Computed values

Q: What does DFT (PBE) give for Co2P (dicobalt phosphide) [Fm-3m] (biaxially strained by +1.5% in the (001) plane)?
A: The calculated bandgap is 0.00 eV.

Q: What does vdW-DF give for ZrPdSe4 [P2/m]?
A: The near-Fermi-level density of states (DOS, window half-width ≈ 0.2 eV) is 0.264 states/eV per atom.

Task: estimate the PBEsol+D3 result for matlockite-type BaFCl [P4/nmm] (under an applied pressure of 2 GPa).
Answer: electron effective mass 0.56 mₑ

Task: estimate the optB88-vdW result for HfTiTaN3 [P-3m1].
Answer: near-Fermi-level density of states (DOS, window half-width ≈ 0.4 eV) 0.401 states/eV per atom

Q: What does r2SCAN meta-GGA give for Cu2InAlO4 [C2/m] (biaxially strained by -0.5% in the (001) plane)?
A: The average volume per atom is 11.7 Å3/atom.

Q: What does DFT (PBE) give for CuCd2GaS4 [I-42m] (-3.6% (100) biaxial strain, out-of-plane dimension fixed)?
A: The strain energy is 26.90 meV atom⁻¹ and the half-trace of the in-plane stress tensor (compression negative) is -5.788 GPa.

Q: What does DFT (PBEsol) give for PbGeO2 [Cmc21] (remark: doubtful)?
A: The directionally averaged hole effective mass (harmonic mean) is 2.048 mₑ.

Q: What does MACE-MPA-0 (machine-learned potential) give for Sr2HfSnO6 [C2/m] (biaxially strained by +1% in the (001) plane)?
A: The strain energy is 2.320 meV atom⁻¹ and the half-trace of the in-plane stress tensor (compression negative) is 2.681 GPa.